Computed values

In2NbSe4Ta (P-6m2, No. 187), at 3 gigapascals / PBEsol / N(E) within ~0.4 eV of EF: 0.350 states/eV per atom
NiO, ultrathin sheet / LDA+U / N(E) within ~0.4 eV of EF: 0.481 states/eV per atom / spin polarization ratio near the Fermi energy: -45.96 % / largest atomic spin magnetic moment: 1.163 Bohr magnetons
NbS3Se2Ta2Te3W (P3m1, No. 156) / LDA / N(E) within ~0.4 eV of EF: 0.625 states/eV per atom
CrMo2N3 (P-3m1, No. 164), in the WMo2N3 lattice / r2SCAN (remark: doubtful) / N(E) within ~0.4 eV of EF: 0.668 states/eV per atom
AuCu5Sn6 (P-3m1, No. 164) / rSCAN / N(E) within ~0.4 eV of EF: 0.308 states/eV per atom
Re4SeTe7 (P3m1, No. 156) / rev-vdW-DF2 / N(E) within ~0.4 eV of EF: 0.795 states/eV per atom
B7MnY3 (Cmcm, No. 63) / WC / N(E) within ~0.4 eV of EF: 0.309 states/eV per atom / spin polarization ratio near the Fermi energy: -18.17 % / largest atomic spin magnetic moment: 0.377 Bohr magnetons
Ta3Nb2VN6 (Pm) / rVV10 / N(E) within ~0.4 eV of EF: 0.116 states/eV per atom
Pt8GeSi7 (Cm), +1% biaxial strain in the (010) plane / PBEsol / N(E) within ~0.4 eV of EF: 0.256 states/eV per atom / E_strain: 2.255 meV per atom / mean in-plane normal stress in the tension-positive convention: 2.140 GPa
C14 Fe2Hf, uniaxial [0001] strain of +0.75% / PBE (remark: doubtful) / N(E) within ~0.4 eV of EF: 0.869 states/eV per atom
Al4Be5Fe2 (C2/m, No. 12) / PBEsol / N(E) within ~0.4 eV of EF: 0.376 states/eV per atom
FeO4V (Cmcm, No. 63), in the FePO4 lattice / PBE (remark: doubtful: the average over energy may be far from the value at the Fermi level itself, and can even change the other way) / N(E) within ~0.4 eV of EF: 0.419 states/eV per atom / spin polarization ratio near the Fermi energy: -33.22 %